Relaxed structures from a DFT study of atomic H adsorbed on Al-terminated θ-CuAl2(001) precovered with 1.1 iPr-amd per nm²

They can include metastable forms and reference structures, such as a clean host or a free molecule. Learned potentials proposed many of the starting structures, and made any amorphous part.

A slab (Al80C16Cu30H35N4), relaxed in rev-vdW-DF2 with the first 60 atoms held:
165
Lattice="13.5152 0 0 0 13.5152 0 0 0 25" pbc="T T F"
Al 2.275 0.068 6
Al 5.474 0.428 6
Al 13.447 2.275 6
Al 3.131 2.635 6
Al 7.681 2.771 6
Al 10.88 3.131 6
Al 5.338 4.978 6
Al 8.537 5.338 6
Al 13.087 5.474 6
Al 2.771 5.834 6
Al 10.744 7.681 6
Al 0.428 8.041 6
Al 4.978 8.177 6
Al 8.177 8.537 6
Al 2.635 10.384 6
Al 5.834 10.744 6
Al 10.384 10.88 6
Al 0.068 11.24 6
Al 8.041 13.087 6
Al 11.24 13.447 6
Cu 0 0 7.218
Cu 9.461 1.352 7.218
Cu 5.406 2.703 7.218
Cu 1.352 4.055 7.218
Cu 10.812 5.406 7.218
Cu 6.758 6.758 7.218
Cu 2.703 8.109 7.218
Cu 12.164 9.461 7.218
Cu 8.109 10.812 7.218
Cu 4.055 12.164 7.218
Al 3.987 0.924 8.435
Al 7.186 1.284 8.435
Al 11.736 1.419 8.435
Al 1.419 1.779 8.435
Al 9.393 3.627 8.435
Al 12.591 3.987 8.435
Al 3.627 4.122 8.435
Al 6.826 4.482 8.435
Al 1.284 6.33 8.435
Al 4.482 6.69 8.435
Al 9.033 6.826 8.435
Al 12.232 7.186 8.435
Al 6.69 9.033 8.435
Al 9.889 9.393 8.435
Al 0.924 9.529 8.435
Al 4.122 9.889 8.435
Al 12.096 11.736 8.435
Al 1.779 12.096 8.435
Al 6.33 12.232 8.435
Al 9.529 12.591 8.435
Cu 0 0 9.653
Cu 9.461 1.352 9.653
Cu 5.406 2.703 9.653
Cu 1.352 4.055 9.653
Cu 10.812 5.406 9.653
Cu 6.758 6.758 9.653
Cu 2.703 8.109 9.653
Cu 12.164 9.461 9.653
Cu 8.109 10.812 9.653
Cu 4.055 12.164 9.653
Al 0.129 11.243 10.734
Al 2.257 0.072 10.85
Al 5.503 0.426 10.772
Al 3.119 2.592 10.783
Al 7.687 2.738 10.849
Al 10.919 3.116 10.77
Al 5.303 4.982 10.805
Al 8.524 5.297 10.777
Al 13.116 5.524 10.782
Al 2.773 5.828 10.821
Al 10.723 7.704 10.801
Al 4.977 8.205 10.813
Al 8.18 8.544 10.806
Al 2.634 10.398 10.783
Al 5.837 10.748 10.816
Al 10.375 10.918 10.804
Al 8.041 13.094 10.825
Al 11.216 13.441 10.802
Al 13.475 2.27 10.853
Al 0.435 8.077 10.87
Cu 13.507 0.036 12.132
Cu 9.433 1.328 12.136
Cu 5.46 2.693 12.138
Cu 10.81 5.443 12.089
Cu 6.73 6.771 12.113
Cu 2.679 8.143 12.147
Cu 12.163 9.495 12.146
Cu 3.985 12.17 12.13
Cu 1.359 4.002 12.152
Cu 8.134 10.868 12.156
Al 11.987 11.804 12.902
Al 3.904 0.995 12.991
Al 11.715 1.538 13.026
Al 12.556 4.004 13.018
Al 6.939 4.492 13.001
Al 9.844 9.283 13.03
Al 1.011 9.882 13.006
Al 6.286 12.401 12.971
Al 9.427 3.646 13.062
Al 3.64 4.111 13.082
Al 1.245 6.323 13.093
Al 4.433 6.624 13.074
Al 9.005 6.808 13.091
Al 12.284 7.184 13.073
Al 6.672 9.058 13.084
Al 4.193 9.885 13.055
Al 7.219 1.394 13.375
Al 1.35 1.781 13.373
Al 1.796 12.442 13.435
Al 9.091 12.799 13.465
H 10.765 12.273 13.982
H 6.417 3.162 15.127
H 0.243 3.392 15.13
H 2.803 11.045 15.188
H 9.438 11.049 15.183
N 7.417 1.397 15.327
N 1.124 1.563 15.316
N 1.938 12.888 15.336
N 8.642 12.924 15.368
H 4.596 12.548 15.817
C 7.953 0.37 16.008
C 1.51 0.469 15.99
C 6.741 2.546 15.99
C 0.58 2.775 15.988
H 2.477 3.83 15.974
C 2.594 11.741 16.027
C 9.11 11.676 16.038
H 4.793 1.582 16.082
H 7.124 10.792 16.07
H 8.578 3.684 16.169
H 12.135 1.884 16.283
H 11.12 12.45 16.328
H 0.707 10.774 16.496
C 3.981 12.065 16.594
C 5.428 2.223 16.715
C 1.643 3.646 16.669
C 8.023 10.825 16.705
C 12.823 2.56 16.815
C 7.686 3.461 16.775
H 8.395 9.793 16.806
H 4.881 3.164 16.887
H 12.309 3.527 16.933
H 1.2 4.621 16.927
H 4.481 11.128 16.886
C 10.376 11.861 16.885
H 7.176 4.415 16.983
C 1.694 10.921 16.96
H 2.146 9.927 17.105
H 10.814 10.874 17.103
C 7.705 0.248 17.494
C 1.425 0.442 17.5
H 3.963 12.724 17.475
H 2.057 3.211 17.59
H 5.562 1.733 17.688
H 8.018 3.048 17.737
H 7.737 11.173 17.706
H 6.751 13.24 17.662
H 13.005 2.157 17.819
H 10.193 12.362 17.847
H 0.472 13.495 17.802
H 1.469 1.441 17.932
H 2.231 13.365 17.937
H 7.634 1.226 17.971
H 1.553 11.369 17.951
H 8.493 13.199 17.993

A slab (Al80C16Cu30H35N4), relaxed in rev-vdW-DF2 with the first 60 atoms held:
165
Lattice="13.5152 0 0 0 13.5152 0 0 0 25" pbc="T T F"
Al 2.275 0.068 6
Al 5.474 0.428 6
Al 13.447 2.275 6
Al 3.131 2.635 6
Al 7.681 2.771 6
Al 10.88 3.131 6
Al 5.338 4.978 6
Al 8.537 5.338 6
Al 13.087 5.474 6
Al 2.771 5.834 6
Al 10.744 7.681 6
Al 0.428 8.041 6
Al 4.978 8.177 6
Al 8.177 8.537 6
Al 2.635 10.384 6
Al 5.834 10.744 6
Al 10.384 10.88 6
Al 0.068 11.24 6
Al 8.041 13.087 6
Al 11.24 13.447 6
Cu 0 0 7.218
Cu 9.461 1.352 7.218
Cu 5.406 2.703 7.218
Cu 1.352 4.055 7.218
Cu 10.812 5.406 7.218
Cu 6.758 6.758 7.218
Cu 2.703 8.109 7.218
Cu 12.164 9.461 7.218
Cu 8.109 10.812 7.218
Cu 4.055 12.164 7.218
Al 3.987 0.924 8.435
Al 7.186 1.284 8.435
Al 11.736 1.419 8.435
Al 1.419 1.779 8.435
Al 9.393 3.627 8.435
Al 12.591 3.987 8.435
Al 3.627 4.122 8.435
Al 6.826 4.482 8.435
Al 1.284 6.33 8.435
Al 4.482 6.69 8.435
Al 9.033 6.826 8.435
Al 12.232 7.186 8.435
Al 6.69 9.033 8.435
Al 9.889 9.393 8.435
Al 0.924 9.529 8.435
Al 4.122 9.889 8.435
Al 12.096 11.736 8.435
Al 1.779 12.096 8.435
Al 6.33 12.232 8.435
Al 9.529 12.591 8.435
Cu 0 0 9.653
Cu 9.461 1.352 9.653
Cu 5.406 2.703 9.653
Cu 1.352 4.055 9.653
Cu 10.812 5.406 9.653
Cu 6.758 6.758 9.653
Cu 2.703 8.109 9.653
Cu 12.164 9.461 9.653
Cu 8.109 10.812 9.653
Cu 4.055 12.164 9.653
Al 2.252 0.068 10.842
Al 5.515 0.427 10.776
Al 13.428 2.264 10.82
Al 3.115 2.587 10.77
Al 7.693 2.762 10.809
Al 5.342 4.971 10.844
Al 8.541 5.298 10.759
Al 13.11 5.517 10.79
Al 2.792 5.821 10.812
Al 10.733 7.691 10.815
Al 4.985 8.204 10.808
Al 8.192 8.537 10.81
Al 2.594 10.414 10.767
Al 5.838 10.751 10.816
Al 10.378 10.912 10.782
Al 0.051 11.266 10.828
Al 8.052 13.108 10.848
Al 11.216 13.439 10.763
Al 10.857 3.129 10.857
Al 0.432 8.079 10.867
Cu 9.427 1.396 12.128
Cu 5.476 2.699 12.142
Cu 1.359 3.985 12.148
Cu 10.816 5.399 12.117
Cu 6.752 6.758 12.127
Cu 2.684 8.137 12.137
Cu 4.002 12.178 12.131
Cu 13.507 13.509 12.127
Cu 12.168 9.518 12.163
Cu 8.136 10.874 12.158
Al 3.881 1.015 12.967
Al 12.566 3.885 12.973
Al 7.122 4.434 12.961
Al 9.861 9.316 13.048
Al 1.025 9.868 13.011
Al 4.189 9.884 13.034
Al 11.747 11.875 13.006
Al 6.32 12.414 12.97
Al 11.698 1.373 13.072
Al 3.642 4.113 13.071
Al 1.244 6.32 13.079
Al 4.442 6.628 13.068
Al 9.038 6.811 13.084
Al 12.281 7.192 13.08
Al 6.68 9.058 13.083
Al 7.258 1.426 13.367
Al 1.297 1.759 13.38
Al 1.822 12.439 13.435
Al 9.659 3.573 13.468
Al 9.212 12.837 13.468
H 10.048 3.447 15.037
H 6.203 3.035 15.085
H 0.177 3.341 15.145
H 2.722 10.986 15.192
H 9.701 11.205 15.214
N 7.387 1.392 15.314
N 1.112 1.538 15.324
N 1.94 12.866 15.341
N 8.751 13.007 15.364
H 4.587 12.389 15.834
H 4.714 1.288 15.94
C 1.513 0.446 15.996
C 8.003 0.415 15.998
C 6.555 2.452 15.958
C 0.544 2.739 16
H 2.411 3.849 15.956
C 2.544 11.69 16.033
C 9.337 11.825 16.061
H 7.421 10.804 16.192
H 11.316 12.697 16.213
H 12.128 1.794 16.332
H 8.298 3.7 16.347
H 0.608 10.82 16.495
C 5.265 1.957 16.62
C 3.943 11.941 16.607
C 1.59 3.643 16.662
C 12.805 2.493 16.847
H 4.62 2.826 16.826
C 7.329 3.468 16.811
C 8.343 10.909 16.786
H 6.742 4.398 16.866
H 1.123 4.606 16.921
H 8.791 9.908 16.882
H 4.389 10.976 16.898
C 10.61 12.145 16.854
H 12.262 3.443 16.959
C 1.602 10.911 16.959
H 2.001 9.894 17.097
H 11.094 11.205 17.162
C 7.788 0.303 17.489
C 1.455 0.428 17.507
H 3.957 12.596 17.489
H 5.431 1.432 17.571
H 2.027 3.226 17.581
H 6.897 13.203 17.687
H 7.505 3.139 17.845
H 8.076 11.249 17.794
H 10.43 12.743 17.758
H 0.504 13.495 17.833
H 7.627 1.282 17.942
H 1.519 1.431 17.929
H 13.016 2.106 17.852
H 2.265 13.347 17.93
H 1.484 11.359 17.954
H 8.637 13.349 17.989

A slab (Al80C16Cu30H35N4), relaxed in rev-vdW-DF2 with the first 60 atoms held:
165
Lattice="13.5152 0 0 0 13.5152 0 0 0 25" pbc="T T F"
Al 2.275 0.068 6
Al 5.474 0.428 6
Al 13.447 2.275 6
Al 3.131 2.635 6
Al 7.681 2.771 6
Al 10.88 3.131 6
Al 5.338 4.978 6
Al 8.537 5.338 6
Al 13.087 5.474 6
Al 2.771 5.834 6
Al 10.744 7.681 6
Al 0.428 8.041 6
Al 4.978 8.177 6
Al 8.177 8.537 6
Al 2.635 10.384 6
Al 5.834 10.744 6
Al 10.384 10.88 6
Al 0.068 11.24 6
Al 8.041 13.087 6
Al 11.24 13.447 6
Cu 0 0 7.218
Cu 9.461 1.352 7.218
Cu 5.406 2.703 7.218
Cu 1.352 4.055 7.218
Cu 10.812 5.406 7.218
Cu 6.758 6.758 7.218
Cu 2.703 8.109 7.218
Cu 12.164 9.461 7.218
Cu 8.109 10.812 7.218
Cu 4.055 12.164 7.218
Al 3.987 0.924 8.435
Al 7.186 1.284 8.435
Al 11.736 1.419 8.435
Al 1.419 1.779 8.435
Al 9.393 3.627 8.435
Al 12.591 3.987 8.435
Al 3.627 4.122 8.435
Al 6.826 4.482 8.435
Al 1.284 6.33 8.435
Al 4.482 6.69 8.435
Al 9.033 6.826 8.435
Al 12.232 7.186 8.435
Al 6.69 9.033 8.435
Al 9.889 9.393 8.435
Al 0.924 9.529 8.435
Al 4.122 9.889 8.435
Al 12.096 11.736 8.435
Al 1.779 12.096 8.435
Al 6.33 12.232 8.435
Al 9.529 12.591 8.435
Cu 0 0 9.653
Cu 9.461 1.352 9.653
Cu 5.406 2.703 9.653
Cu 1.352 4.055 9.653
Cu 10.812 5.406 9.653
Cu 6.758 6.758 9.653
Cu 2.703 8.109 9.653
Cu 12.164 9.461 9.653
Cu 8.109 10.812 9.653
Cu 4.055 12.164 9.653
Al 2.253 0.068 10.842
Al 5.515 0.427 10.777
Al 13.428 2.264 10.82
Al 3.115 2.587 10.77
Al 7.693 2.763 10.809
Al 5.342 4.972 10.844
Al 8.541 5.298 10.759
Al 13.109 5.516 10.79
Al 2.792 5.821 10.811
Al 10.733 7.691 10.816
Al 4.986 8.206 10.808
Al 8.192 8.537 10.81
Al 2.595 10.414 10.767
Al 5.839 10.753 10.818
Al 10.378 10.912 10.781
Al 0.052 11.266 10.827
Al 8.052 13.108 10.848
Al 11.216 13.439 10.763
Al 10.857 3.13 10.857
Al 0.432 8.079 10.866
Cu 9.428 1.397 12.127
Cu 5.476 2.699 12.142
Cu 1.359 3.985 12.148
Cu 10.816 5.399 12.118
Cu 6.752 6.759 12.127
Cu 2.684 8.137 12.136
Cu 4.003 12.179 12.133
Cu 13.508 13.509 12.126
Cu 12.169 9.518 12.162
Cu 8.137 10.876 12.16
Al 3.88 1.016 12.968
Al 12.566 3.886 12.973
Al 7.122 4.435 12.961
Al 9.862 9.319 13.05
Al 1.026 9.869 13.01
Al 4.189 9.885 13.036
Al 11.747 11.875 13.003
Al 6.321 12.416 12.974
Al 11.699 1.374 13.07
Al 3.642 4.114 13.071
Al 1.245 6.32 13.079
Al 4.442 6.628 13.068
Al 9.039 6.813 13.084
Al 12.281 7.192 13.08
Al 6.68 9.059 13.084
Al 7.26 1.428 13.368
Al 1.295 1.76 13.38
Al 1.821 12.441 13.436
Al 9.659 3.573 13.468
Al 9.213 12.84 13.468
H 10.044 3.446 15.039
H 6.177 3.018 15.079
H 0.202 3.359 15.142
H 2.692 10.979 15.2
H 9.744 11.235 15.231
N 7.396 1.401 15.313
N 1.109 1.542 15.324
N 1.923 12.864 15.344
N 8.777 13.029 15.369
H 4.563 12.362 15.861
C 1.498 0.446 15.997
C 8.03 0.438 16.001
H 4.73 1.251 15.956
C 6.548 2.451 15.954
C 0.556 2.75 15.998
H 2.439 3.833 15.962
C 2.511 11.682 16.039
C 9.388 11.864 16.074
H 11.361 12.757 16.178
H 12.123 1.837 16.321
H 8.271 3.73 16.331
H 7.484 10.828 16.257
H 0.564 10.825 16.477
C 5.273 1.933 16.629
C 3.906 11.921 16.627
C 1.613 3.638 16.665
C 12.81 2.524 16.84
H 4.613 2.79 16.838
C 7.304 3.49 16.794
H 6.704 4.413 16.833
C 8.416 10.95 16.831
C 10.67 12.211 16.84
H 1.159 4.607 16.924
H 8.875 9.954 16.933
H 4.341 10.953 16.926
H 12.282 3.482 16.953
C 1.553 10.909 16.954
H 1.943 9.889 17.096
H 11.167 11.281 17.159
C 7.842 0.348 17.497
C 1.427 0.426 17.507
H 3.918 12.579 17.509
H 5.457 1.414 17.58
H 2.04 3.213 17.585
H 10.5 12.825 17.736
H 6.964 13.237 17.721
H 13.011 2.131 17.845
H 7.481 3.18 17.834
H 8.166 11.302 17.84
H 0.466 13.506 17.823
H 7.673 1.331 17.936
H 1.5 1.427 17.932
H 1.426 11.357 17.948
H 2.223 13.332 17.937
H 8.707 13.416 17.989

A slab (Al80C16Cu30H34N4), relaxed in rev-vdW-DF2 with the first 60 atoms held:
164
Lattice="13.5152 0 0 0 13.5152 0 0 0 25" pbc="T T F"
Al 2.275 0.068 6
Al 5.474 0.428 6
Al 13.447 2.275 6
Al 3.131 2.635 6
Al 7.681 2.771 6
Al 10.88 3.131 6
Al 5.338 4.978 6
Al 8.537 5.338 6
Al 13.087 5.474 6
Al 2.771 5.834 6
Al 10.744 7.681 6
Al 0.428 8.041 6
Al 4.978 8.177 6
Al 8.177 8.537 6
Al 2.635 10.384 6
Al 5.834 10.744 6
Al 10.384 10.88 6
Al 0.068 11.24 6
Al 8.041 13.087 6
Al 11.24 13.447 6
Cu 0 0 7.218
Cu 9.461 1.352 7.218
Cu 5.406 2.703 7.218
Cu 1.352 4.055 7.218
Cu 10.812 5.406 7.218
Cu 6.758 6.758 7.218
Cu 2.703 8.109 7.218
Cu 12.164 9.461 7.218
Cu 8.109 10.812 7.218
Cu 4.055 12.164 7.218
Al 3.987 0.924 8.435
Al 7.186 1.284 8.435
Al 11.736 1.419 8.435
Al 1.419 1.779 8.435
Al 9.393 3.627 8.435
Al 12.591 3.987 8.435
Al 3.627 4.122 8.435
Al 6.826 4.482 8.435
Al 1.284 6.33 8.435
Al 4.482 6.69 8.435
Al 9.033 6.826 8.435
Al 12.232 7.186 8.435
Al 6.69 9.033 8.435
Al 9.889 9.393 8.435
Al 0.924 9.529 8.435
Al 4.122 9.889 8.435
Al 12.096 11.736 8.435
Al 1.779 12.096 8.435
Al 6.33 12.232 8.435
Al 9.529 12.591 8.435
Cu 0 0 9.653
Cu 9.461 1.352 9.653
Cu 5.406 2.703 9.653
Cu 1.352 4.055 9.653
Cu 10.812 5.406 9.653
Cu 6.758 6.758 9.653
Cu 2.703 8.109 9.653
Cu 12.164 9.461 9.653
Cu 8.109 10.812 9.653
Cu 4.055 12.164 9.653
Al 2.251 0.066 10.846
Al 5.507 0.425 10.781
Al 3.112 2.587 10.777
Al 7.681 2.752 10.841
Al 10.921 3.105 10.773
Al 5.306 4.982 10.806
Al 8.531 5.307 10.785
Al 13.112 5.514 10.804
Al 2.771 5.823 10.821
Al 10.732 7.705 10.807
Al 4.98 8.209 10.811
Al 8.19 8.546 10.809
Al 2.593 10.413 10.764
Al 5.834 10.751 10.812
Al 10.381 10.921 10.782
Al 0.058 11.271 10.825
Al 8.041 13.1 10.841
Al 11.221 13.441 10.773
Al 13.468 2.252 10.856
Al 0.432 8.08 10.866
Cu 13.505 0.003 12.136
Cu 9.423 1.355 12.107
Cu 5.465 2.687 12.146
Cu 10.827 5.439 12.105
Cu 6.744 6.784 12.121
Cu 2.683 8.136 12.138
Cu 8.134 10.872 12.148
Cu 3.995 12.174 12.127
Cu 1.339 3.991 12.163
Cu 12.178 9.527 12.155
Al 3.889 1 12.981
Al 12.509 3.877 12.992
Al 6.937 4.5 13.004
Al 9.878 9.354 13.049
Al 1.031 9.87 13.015
Al 4.174 9.89 13.041
Al 11.781 11.871 13.013
Al 6.309 12.384 12.981
Al 11.668 1.375 13.101
Al 9.423 3.649 13.058
Al 3.632 4.106 13.075
Al 1.243 6.325 13.091
Al 4.438 6.619 13.065
Al 9.038 6.865 13.07
Al 12.288 7.212 13.079
Al 6.666 9.08 13.081
Al 7.25 1.372 13.361
Al 1.324 1.761 13.378
Al 1.816 12.439 13.439
Al 9.242 12.8 13.448
H 6.417 3.11 15.113
H 0.26 3.389 15.136
H 2.792 11.026 15.199
H 9.674 11.125 15.183
N 7.467 1.374 15.309
N 1.122 1.551 15.321
N 1.941 12.877 15.344
N 8.763 12.945 15.349
H 4.594 12.51 15.839
C 8.045 0.368 15.989
C 1.509 0.456 15.996
C 6.759 2.503 15.975
C 0.593 2.77 15.993
H 2.502 3.802 15.97
C 2.583 11.723 16.037
C 9.312 11.74 16.034
H 4.834 1.495 16.064
H 7.377 10.753 16.119
H 8.567 3.689 16.154
H 11.299 12.584 16.231
H 12.14 1.898 16.303
H 0.683 10.775 16.491
C 3.969 12.035 16.613
C 5.457 2.143 16.701
C 1.669 3.629 16.669
C 8.289 10.835 16.731
C 12.837 2.571 16.828
C 7.681 3.443 16.759
H 8.717 9.825 16.824
C 10.581 12.021 16.848
H 4.89 3.069 16.887
H 12.333 3.543 16.943
H 1.24 4.609 16.928
H 4.458 11.093 16.909
H 7.146 4.384 16.965
C 1.669 10.91 16.962
H 2.11 9.911 17.107
H 11.052 11.066 17.131
C 7.804 0.239 17.475
C 1.419 0.43 17.506
H 3.953 12.696 17.492
H 2.082 3.19 17.588
H 6.88 13.179 17.642
H 5.606 1.643 17.668
H 8.023 3.041 17.722
H 8.009 11.169 17.738
H 13.021 2.171 17.834
H 10.4 12.592 17.77
H 0.459 13.495 17.803
H 1.474 1.429 17.938
H 2.216 13.343 17.946
H 7.679 1.212 17.951
H 1.525 11.357 17.954
H 8.62 13.233 17.978
